formula & space group & case & functional & remark & result \\
\hline
Cu6SnWS8 & F-43m & - & HSE06+SOC & - & undoped Seebeck coefficient (900 K) -181 μV/K \\
hexagonal KCuTe & #194 & at T = 300 K & r2SCAN+rVV10 & - & frequency below which heat is carried in 100 nm grains (50%) 60 cm-1; frequency below which heat is carried in 100 nm grains (90%) 111 cm-1 \\
triclinic Sr(OH)Cl·4H₂O & #2 & electrons in the conduction band & r2SCAN+SOC & - & Seebeck coefficient at 300 K (doping 1e+18 per cm³) -408 μV/K; Seebeck coefficient at 300 K (doping 1e+19 per cm³) -217 μV/K; Seebeck coefficient at 300 K (doping 1e+20 per cm³) -71 μV/K \\
triclinic Ba₃Sb₂O₆ & #2 & - & r²SCAN & - & rms displacement along one axis at 298 K (Ba) 0.117 Å; rms displacement along one axis at 298 K (Sb) 0.102 Å; rms displacement along one axis at 298 K (O) 0.153 Å \\
Ag2MgSnTe4 & I-4 & - & r2SCAN+SOC & The undoped crystal's own electrons and holes change the coefficient by 10 μV/K or more up to 10¹⁸ per cm³ at 600 K and up to 10¹⁹ at 900 K, and the second set's often at heavier doping and lower temperature too. Those values, of which some even have their sign reversed, hang on the gap, and on giving electrons and holes the same relaxation time. r2SCAN usually makes a gap too narrow. HSE06 gives these bands a gap of 0.89 eV & undoped conductivity over relaxation time (a, 300 K) 5.1e-05 ×10¹⁸ per Ω m s; undoped conductivity over relaxation time (a, 600 K) 0.024 ×10¹⁸ per Ω m s; undoped conductivity over relaxation time (a, 900 K) 0.26 ×10¹⁸ per Ω m s; undoped conductivity over relaxation time (c, 300 K) 5.4e-05 ×10¹⁸ per Ω m s; undoped conductivity over relaxation time (c, 600 K) 0.022 ×10¹⁸ per Ω m s; undoped conductivity over relaxation time (c, 900 K) 0.22 ×10¹⁸ per Ω m s \\
monazite-type lead(II) selenate & - & - & r²SCAN & - & mean on site force constant (Pb) 72 N/m; mean on site force constant (Se) 904 N/m; mean on site force constant (O) 241 N/m \\
monoclinic MgMnGe₂O₆ & #15 & at T = 600 K & r2SCAN+U & - & frequency below which heat is carried in 100 nm grains (50%) 82 cm-1; frequency below which heat is carried in 100 nm grains (90%) 256 cm-1 \\
hexagonal Cu₆GeWS₈ & #186 & - & r²SCAN & - & electronic permittivity 7.17; ionic permittivity 0.86; refractive index 2.68; birefringence 0.003; reflectance below the gap 0.208; electronic polarisability 48.5 Å³ per formula unit \\
orthorhombic NaCuZrS₃ & #63 & - & r²SCAN & - & highest polar longitudinal frequency 341 cm-1 \\
Zr2TiO6 & P42/mnm & - & r²SCAN & - & energy above hull 66 meV/atom; cohesive energy 7.22 eV/atom; density 5.01 g/cm³ \\
rhombohedral Li₂Ni₃AsO₈ & #148 & - & r2SCAN+U & - & mean phonon frequency (Li) 413 cm-1; mean phonon frequency (Ni) 315 cm-1; mean phonon frequency (As) 303 cm-1; mean phonon frequency (O) 493 cm-1 \\
cubic Cs₂PtH₆ & #225 & hole carriers & r2SCAN+SOC & - & Seebeck coefficient at 300 K (doping 1e+18 per cm³) 719 μV/K; Seebeck coefficient at 300 K (doping 1e+19 per cm³) 521 μV/K; Seebeck coefficient at 300 K (doping 1e+20 per cm³) 324 μV/K; Seebeck coefficient at 300 K (doping 1e+21 per cm³) 140 μV/K \\
orthorhombic HgZn₃Se₄ & #31 & - & r2SCAN and r2SCAN+rVV10 & signs depend on the cell's orientation & electrons' part of the Pockels coefficient (r33) -3.40 pm/V; electrons' part of the Pockels coefficient (r13) 1.58 pm/V; electrons' part of the Pockels coefficient (r51) 1.56 pm/V; electrons' part of the Pockels coefficient (r23) 1.44 pm/V; electrons' part of the Pockels coefficient (r42) 1.40 pm/V \\
trigonal NiTa₂O₆ (nickel tantalate) & #150 & - & r2SCAN+U & - & mean phonon frequency (Ni) 229 cm-1; mean phonon frequency (Ta) 177 cm-1; mean phonon frequency (O) 467 cm-1 \\
orthorhombic Rb₂TiP₂ & #72 & at T = 600 K & r2SCAN+rVV10 & - & median speed (heat carriers along the worst direction) 1.4 km/s; median lifetime (heat carriers along the worst direction) 3.1 ps \\
monoclinic NaLaCoWO₆ & #4 & at T = 600 K & r2SCAN+U & - & lattice thermal conductivity 1.8 W/(m K); isotopically pure lattice thermal conductivity 1.8 W/(m K); lattice thermal conductivity in 100 nm grains 1.6 W/(m K); lattice thermal diffusivity 0.57 mm²/s; isochoric heat capacity 3.20 MJ/(m³ K); heat capacity weighted anharmonic linewidth percent of frequency 7.1 \\